## SbInO₃ [R3c, #161]
r2SCAN results
remark: doubtful
highest zone-center phonon frequency of the computed cell: 721.5 cm^-1

## zincblende beryllium sulphide [F4̄3m, #216], (111)-plane biaxial strain: -1.5%, cell clamped out of plane
HSE06 results
calculated lowest direct band-gap energy E_dir: 6.713 eV

## Ni₂Ga₂Al [P3̄m1, #164], under biaxial strain of -0.5% in the (0001) plane
r2SCAN results
calculated band-gap energy: 0.00 eV

## HfRuTiSi₂ [I4̄m2, #119]
LDA results
E_form: -0.70 eV/atom

## HfTi2Au9 [P-3m1]
r²SCAN+D3(BJ) results
E_form: -0.17 eV/atom

## NbIr [P4/mmm, #123], (110)-plane biaxial strain: +1.6%, cell clamped out of plane
r2SCAN results
lowest zone-center optical phonon frequency (negative if imaginary): 131.9 cm^-1

## AlBP₂ [P3m1, #156], -1% axial strain in the [112̄0] direction
SCAN0 results
calculated band-gap energy: 1.92 eV

## K2NaZnF6 [I4/m]
PBEsol results
cell volume per atom: 14.2 Å3/atom

## Ba₃NbSn₂O₉ [P3̄m1, #164]
AM05 results
E_form: -2.48 eV/atom

## Hf2PdGa [Fm-3m]
HSE06 results
calculated band-gap energy: 0.00 eV

## CaScS₂ [R3̄m, #166]
rev-vdW-DF2 results
N(E) within ~0.2 eV of EF: 0.421 states/eV per atom
average electron speed at the Fermi level: 5.130 10⁵ m/s

## CaLaAgSeTe2 [Cmcm]
HISS+SOC results
calculated lowest direct band-gap energy E_dir: 1.858 eV
reciprocal of the direction-averaged inverse hole effective mass: 0.406 m0

## MgHg₃Se₃Te [P3m1, #156]
TPSSh results
calculated band-gap energy: 0.00 eV

## AuBiS₂ [R3̄m, #166], under biaxial strain of +0.75% in the (0001) plane
GW (G₀W₀@HSE06) results
calculated lowest direct band-gap energy E_dir: 2.274 eV

## CdZn₄Te₅ [P3m1, #156], under biaxial strain of -1% in the (0001) plane
PBEsol results
cell volume per atom: 28.7 Å3/atom

## VCrB₂ [Amm2, #38]
HSE06 results
remark: without LO-TO splitting
maximum zone-center phonon frequency (no LO-TO splitting): 800 cm^-1

## MAX-phase V₂GaC
PBEsol+DMFT results
largest long-lived d-shell local moment in the paramagnetic state: 0.139 Bohr magnetons
instantaneous d-shell moment (maximum over sites): 1.795 Bohr magnetons
mass enhancement m*/m: 1.212

## MgY₂ScAs [P4/mmm, #123]
SevenNet-0 (machine-learned potential) results
stiffness matrix element C44: 6.85 GPa
Poisson's ratio from the Hill-averaged bulk and shear moduli: 0.348
longitudinal sound velocity vl (polycrystalline): 4.481 km/s
polycrystalline shear wave velocity: 2.164 km/s
θD from the mean sound velocity: 232.5 K

## Ti₃Ni [P4/mmm, #123]
HSE06 results
N(E) within ~0.2 eV of EF: 0.783 states/eV per atom
average electron speed at the Fermi level: 2.781 10⁵ m/s

## C40 niobium disilicide [P6₄22, #181]
PBEsol results
ρ(300 K): 32.3 uOhm cm
experiment: resistivity = 50 μΩ cm

## RbKSb2S4 [C2]
HSE06 results
calculated band-gap energy: 2.46 eV

## K₂SrO₂ [P3̄m1, #164]
PBEsol results
remark: without LO-TO splitting
maximum zone-center phonon frequency (no LO-TO splitting): 366 cm^-1

## Zn5STe4 [R3m], +1.12% shear strain between [11-20] and [0001]
PET-MAD-S 1.6 (machine-learned potential) results
elastic strain energy: 0.244 meV atom⁻¹
τ: 0.262 GPa

## delafossite CuAlO2 [R-3m], +1.6% uniaxial strain along [11-20], other dimensions held
AM05 results
calculated band-gap energy: 1.92 eV